Computed values

compound, theory, isotropic shear modulus μ (Hill approximation) [GPa], Hill-averaged Young's modulus [GPa], elastic tensor component C11 [GPa], elastic tensor component C12 [GPa], elastic tensor component C13 [GPa], elastic tensor component C33 [GPa]
CuPt-ordered Ga2PAs, GFN1-xTB (tight binding), 33.60, 85.57, 113.8, 42.73, 33.59, 119.1